Relaxed structures from a DFT study of In on Al's site in GaAl3P4 (P-43m)

They can include metastable forms and reference structures, such as a clean host or a free molecule. Learned potentials proposed many of the starting structures, and made any amorphous part.

A periodic cell (Al17Ga6InP24), relaxed in r2SCAN:
48
Lattice="-5.4726 -5.4726 5.4726 -5.4726 5.4726 5.4726 -5.4726 0 -10.9453" pbc="T T T"
P -6.84 -1.369 -9.574
P -6.915 1.284 -6.765
Al -8.193 -2.74 -5.484
Al -8.228 2.731 -5.461
Ga -5.474 -0.031 -5.448
P -9.504 -4.189 -4.18
P -6.849 -1.385 -4.079
P -9.587 1.369 -4.094
P -4.104 1.361 -4.103
In -10.946 -2.741 -2.738
Al -5.476 -2.737 -2.716
Al -8.193 0.023 -2.729
Al -2.738 -0.005 -2.736
Al -10.948 2.733 -2.735
P -6.848 -4.106 -1.362
P -4.105 -1.368 -1.365
P -12.308 1.367 -1.377
P -6.826 1.385 -1.366
P -9.579 4.102 -1.373
P -9.504 -1.296 -1.29
Al -8.193 -2.736 0.026
Ga -10.944 0.025 0.022
Ga -5.473 -0.004 0.001
Al -8.21 2.741 -0.003
P -12.303 -1.385 1.36
P -6.837 -1.363 1.388
P -9.578 1.392 1.383
P -4.101 1.364 1.365
P -6.843 4.106 1.365
Al -10.937 -2.736 2.728
Al -5.484 -2.738 2.745
Al -13.659 -0.025 2.736
Al -8.211 0.013 2.736
Al -2.76 -0.026 2.738
Al -5.472 2.736 2.716
P -6.848 -4.11 4.103
P -9.582 -1.364 4.087
P -4.118 -1.385 4.112
P -6.843 1.392 4.088
P -4.099 4.087 4.081
Ga -5.476 0.026 5.449
Ga -5.474 5.445 5.445
Al -8.229 -2.736 5.45
Ga -10.947 -0.004 5.47
Al -8.209 2.742 5.475
P -6.916 -1.293 6.763
P -9.594 1.385 6.837
Al -8.23 0.023 8.202

A periodic cell (Al17Ga6InP24, charge +2), relaxed in r2SCAN with forces of up to 0.27 eV/Å left:
48
Lattice="-5.4726 -5.4726 5.4726 -5.4726 5.4726 5.4726 -5.4726 0 -10.9453" pbc="T T T"
P -6.889 -1.385 -9.501
P -9.59 4.1 -6.818
P -7.031 1.21 -6.653
Ga -5.336 0.023 -5.495
Al -8.154 -2.578 -5.423
Al -8.321 2.709 -5.387
P -6.648 -1.324 -4.161
P -9.641 1.329 -4.035
P -9.255 -3.579 -3.574
Al -8.1 -0.035 -2.864
Al -2.747 -0.004 -2.776
Al -5.475 2.717 -2.763
In -11.472 -2.699 -2.692
Al -10.94 2.743 -2.691
P -9.205 -1.917 -1.919
P -4.07 -1.353 -1.371
P -6.841 1.334 -1.408
P -9.529 4.114 -1.406
P -12.384 1.415 -1.349
Al -8.169 2.74 -0.053
Al -8.071 -2.844 -0.046
Ga -5.468 -0.007 -0.021
Ga -11.196 0.228 0.226
P -9.528 -4.055 1.336
P -6.856 -1.36 1.327
P -9.518 1.361 1.333
P -12.364 -1.387 1.374
P -4.128 1.363 1.381
P -6.836 4.101 1.354
Al -5.522 -2.719 2.72
Al -8.203 -0.031 2.725
Al -10.88 2.737 2.744
Al -5.515 2.73 2.721
Al -2.847 -0.038 2.776
Al -13.577 0.042 2.852
P -6.89 -4.071 4.098
P -9.595 -1.394 4.053
P -4.183 -1.4 4.142
P -12.117 1.301 4.148
P -6.871 1.383 4.087
Ga -5.764 5.26 5.282
Al -8.304 -2.745 5.446
Ga -10.856 -0.062 5.512
Ga -5.502 0.043 5.453
Al -8.232 2.724 5.474
P -7.064 -1.198 6.707
P -9.617 1.41 6.863
Al -8.305 0.078 8.234

A periodic cell (Al35Ga12InP48), relaxed in r2SCAN:
96
Lattice="5.4726 10.9453 5.4726 5.4726 5.4726 -10.9453 -5.4726 10.9453 -5.4726" pbc="T T T"
P 1.364 15.052 -12.313
Ga 0.003 10.948 -10.948
Al 2.732 13.683 -10.949
Ga -0.006 16.396 -10.92
Ga 5.47 16.42 -10.946
Al 2.761 19.151 -10.92
Ga 5.47 21.895 -10.945
P 4.018 9.657 -9.663
P 1.361 12.33 -9.58
P 6.839 12.312 -9.574
P -1.375 15.035 -9.56
P 4.1 15.048 -9.58
P 1.369 17.787 -9.573
P 4.117 20.524 -9.562
In 5.473 8.213 -8.208
Al -2.73 10.94 -8.212
Al 2.712 10.964 -8.21
Al 0.005 13.683 -8.209
Al 5.472 13.684 -8.21
Al 2.735 16.414 -8.208
Al 5.473 19.147 -8.209
Al 2.738 21.892 -8.207
Al 5.475 24.623 -8.209
P -1.348 12.308 -6.862
P 6.828 20.523 -6.856
P 4.016 6.763 -6.762
P 1.372 9.57 -6.841
P 6.928 9.661 -6.755
P 4.102 12.316 -6.847
P 1.37 15.047 -6.841
P 6.843 15.047 -6.839
P 4.1 17.786 -6.845
P 1.369 20.524 -6.843
P 4.1 23.262 -6.841
Al 2.733 2.734 -5.469
Ga 0 5.476 -5.468
Ga 0.003 10.942 -5.476
Al -2.71 13.676 -5.504
Al 2.737 13.68 -5.473
Al 8.213 13.683 -5.467
Ga -0.004 16.415 -5.477
Ga 5.474 16.42 -5.471
Al 2.736 19.153 -5.475
Al 8.185 19.15 -5.498
Al 2.711 8.204 -5.441
Ga 5.475 10.975 -5.446
P -4.018 12.237 -4.186
P 1.357 6.835 -4.077
P -1.352 9.562 -4.112
P 4.106 9.577 -4.104
P 1.371 12.313 -4.105
P 6.842 12.336 -4.081
P -1.37 15.043 -4.107
P 4.103 15.048 -4.106
P 9.582 15.051 -4.103
P 1.373 17.778 -4.113
P 6.845 17.788 -4.097
P 4.106 20.522 -4.111
Al 0.012 19.152 -2.755
Al 2.735 5.464 -2.731
Al 0.001 8.212 -2.734
Al 5.471 8.207 -2.734
Al -2.715 10.915 -2.74
Al 2.731 10.937 -2.737
Al 0.003 13.681 -2.737
Al 5.455 13.68 -2.724
Al -2.709 16.439 -2.736
Al 2.736 16.413 -2.738
Al 8.184 16.386 -2.733
Al 5.47 19.154 -2.737
P 1.364 4.102 -1.367
P 4.096 6.844 -1.371
P -1.378 6.861 -1.387
P 1.366 9.575 -1.365
P -1.373 12.315 -1.377
P 4.089 12.307 -1.369
P 6.821 15.033 -1.361
P 1.367 15.051 -1.366
P -1.354 17.81 -1.374
P 4.101 17.785 -1.372
P 1.376 20.506 -1.391
Ga -0.006 5.498 -0.026
Al 2.733 8.208 0.003
Ga 5.471 10.947 0
Al 2.734 13.68 0.003
Al 2.738 19.152 -0.004
Ga 0.006 21.866 -0.027
P 4.103 9.575 1.366
P 1.37 12.311 1.371
P 6.845 12.311 1.371
P 4.102 15.05 1.368
P 1.373 17.786 1.367
Al 2.738 10.94 2.737
Al 5.473 13.68 2.733
Al 2.735 16.416 2.735
P 4.105 12.314 4.099

A periodic cell (Al17Ga6InP24), relaxed in HSE06:
48
Lattice="-5.4726 -5.4726 5.4726 -5.4726 5.4726 5.4726 -5.4726 0 -10.9453" pbc="T T T"
P -6.84 -1.369 -9.574
P -6.915 1.284 -6.765
Al -8.193 -2.74 -5.484
Al -8.228 2.731 -5.461
Ga -5.474 -0.031 -5.448
P -9.504 -4.189 -4.18
P -6.849 -1.385 -4.079
P -9.587 1.369 -4.094
P -4.104 1.361 -4.103
In -10.946 -2.741 -2.738
Al -5.476 -2.737 -2.716
Al -8.193 0.023 -2.729
Al -2.738 -0.005 -2.736
Al -10.948 2.733 -2.735
P -6.848 -4.106 -1.362
P -4.105 -1.368 -1.365
P -12.308 1.367 -1.377
P -6.826 1.385 -1.366
P -9.579 4.102 -1.373
P -9.504 -1.296 -1.29
Al -8.193 -2.736 0.026
Ga -10.944 0.025 0.022
Ga -5.473 -0.004 0.001
Al -8.21 2.741 -0.003
P -12.303 -1.385 1.36
P -6.837 -1.363 1.388
P -9.578 1.392 1.383
P -4.101 1.364 1.365
P -6.843 4.106 1.365
Al -10.937 -2.736 2.728
Al -5.484 -2.738 2.745
Al -13.659 -0.025 2.736
Al -8.211 0.013 2.736
Al -2.76 -0.026 2.738
Al -5.472 2.736 2.716
P -6.848 -4.11 4.103
P -9.582 -1.364 4.087
P -4.118 -1.385 4.112
P -6.843 1.392 4.088
P -4.099 4.087 4.081
Ga -5.476 0.026 5.449
Ga -5.474 5.445 5.445
Al -8.229 -2.736 5.45
Ga -10.947 -0.004 5.47
Al -8.209 2.742 5.475
P -6.916 -1.293 6.763
P -9.594 1.385 6.837
Al -8.23 0.023 8.202

A periodic cell (Al17Ga6InP24, charge +2), relaxed in HSE06 with forces of up to 0.18 eV/Å left:
48
Lattice="-5.4726 -5.4726 5.4726 -5.4726 5.4726 5.4726 -5.4726 0 -10.9453" pbc="T T T"
P -6.893 -1.392 -9.493
P -9.593 4.101 -6.822
P -7.054 1.2 -6.644
Ga -5.341 0.032 -5.491
Al -8.146 -2.575 -5.425
Al -8.335 2.709 -5.385
P -6.645 -1.326 -4.157
P -9.642 1.322 -4.035
P -9.228 -3.571 -3.561
Al -8.095 -0.032 -2.868
Al -2.754 -0.001 -2.776
Al -5.472 2.717 -2.755
In -11.467 -2.701 -2.703
Al -10.929 2.747 -2.692
P -9.183 -1.921 -1.922
P -4.072 -1.357 -1.373
P -6.848 1.338 -1.409
P -12.382 1.421 -1.359
P -9.528 4.123 -1.403
Al -8.173 2.743 -0.054
Al -8.061 -2.843 -0.039
Ga -5.468 -0.002 -0.028
Ga -11.213 0.245 0.242
P -9.526 -4.046 1.339
P -6.852 -1.352 1.328
P -9.512 1.362 1.335
P -12.365 -1.398 1.373
P -4.135 1.363 1.379
P -6.846 4.096 1.361
Al -5.519 -2.719 2.716
Al -8.204 -0.034 2.729
Al -10.878 2.732 2.746
Al -5.513 2.727 2.722
Al -2.857 -0.038 2.77
Al -13.565 0.037 2.856
P -6.886 -4.073 4.091
P -9.585 -1.4 4.06
P -4.176 -1.408 4.138
P -6.878 1.385 4.084
P -12.111 1.297 4.157
Ga -5.777 5.243 5.273
Al -8.302 -2.754 5.447
Ga -5.498 0.046 5.438
Ga -10.853 -0.075 5.521
Al -8.234 2.725 5.474
P -7.081 -1.176 6.686
P -9.616 1.411 6.858
Al -8.312 0.082 8.233

A periodic cell (Al17Ga6InP24), relaxed in DD-RSH-CAM with forces of up to 0.10 eV/Å left:
48
Lattice="-5.4726 -5.4726 5.4726 -5.4726 5.4726 5.4726 -5.4726 0 -10.9453" pbc="T T T"
P -6.937 1.279 -6.754
Al -8.183 -2.743 -5.496
Ga -5.477 -0.035 -5.441
Al -8.237 2.731 -5.448
P -9.486 -4.193 -4.19
P -6.854 -1.395 -4.075
P -9.59 1.363 -4.085
P -4.095 1.362 -4.104
In -10.947 -2.741 -2.736
Al -5.476 -2.736 -2.711
Al -8.181 0.03 -2.729
Al -2.737 -0.004 -2.736
Al -10.945 2.741 -2.738
P -6.855 -4.106 -1.37
P -4.102 -1.366 -1.367
P -12.301 1.366 -1.389
P -6.828 1.395 -1.365
P -9.574 4.097 -1.368
P -9.484 -1.287 -1.284
Al -8.183 -2.736 0.031
Ga -10.941 0.028 0.028
Ga -5.472 0.002 0.001
Al -8.209 2.741 0.004
P -12.304 -1.389 1.364
P -6.834 -1.362 1.392
P -1.376 -1.375 1.37
P -9.573 1.396 1.394
P -4.094 1.37 1.367
P -6.845 4.107 1.367
Al -10.934 -2.741 2.724
Al -5.487 -2.738 2.749
Al -13.66 -0.032 2.736
Al -8.21 0.011 2.737
Al -2.764 -0.03 2.736
Al -5.473 2.736 2.711
P -6.85 -4.111 4.104
P -9.588 -1.362 4.08
P -4.116 -1.39 4.11
P -6.85 1.398 4.081
P -4.093 4.076 4.073
Al -8.237 -2.735 5.44
Ga -5.48 0.028 5.442
Ga -5.47 5.435 5.441
Ga -10.949 0.004 5.47
Al -8.213 2.741 5.472
P -6.936 -1.288 6.756
P -9.594 1.394 6.842
Al -8.237 0.029 8.202

A periodic cell (Al17Ga6InP24, charge +2), relaxed in DD-RSH-CAM with forces of up to 0.27 eV/Å left:
48
Lattice="-5.4726 -5.4726 5.4726 -5.4726 5.4726 5.4726 -5.4726 0 -10.9453" pbc="T T T"
P -6.893 -1.393 -9.488
P -9.59 4.102 -6.822
P -7.069 1.193 -6.636
Ga -5.341 0.031 -5.49
Al -8.144 -2.579 -5.426
Al -8.34 2.709 -5.382
P -6.646 -1.331 -4.153
P -9.641 1.323 -4.029
P -9.225 -3.568 -3.556
Al -8.094 -0.032 -2.867
Al -2.752 0.001 -2.773
Al -5.473 2.717 -2.757
In -11.477 -2.699 -2.702
Al -10.929 2.747 -2.691
P -9.183 -1.92 -1.921
P -4.069 -1.36 -1.375
P -6.85 1.341 -1.411
P -12.381 1.42 -1.362
P -9.524 4.121 -1.406
Al -8.173 2.743 -0.055
Al -8.061 -2.842 -0.038
Ga -5.467 -0.002 -0.028
Ga -11.198 0.229 0.227
P -9.523 -4.044 1.343
P -6.854 -1.352 1.33
P -9.507 1.361 1.333
P -12.366 -1.403 1.372
P -4.133 1.366 1.382
P -6.85 4.093 1.365
Al -5.521 -2.718 2.715
Al -8.204 -0.033 2.729
Al -10.875 2.728 2.744
Al -5.512 2.729 2.723
Al -2.861 -0.041 2.77
Al -13.562 0.036 2.852
P -6.887 -4.069 4.091
P -9.585 -1.402 4.055
P -4.174 -1.414 4.137
P -6.881 1.389 4.08
P -12.113 1.299 4.155
Ga -5.767 5.255 5.286
Al -8.305 -2.754 5.445
Ga -5.497 0.049 5.435
Ga -10.853 -0.077 5.523
Al -8.231 2.727 5.475
P -7.094 -1.167 6.677
P -9.615 1.417 6.859
Al -8.315 0.086 8.233
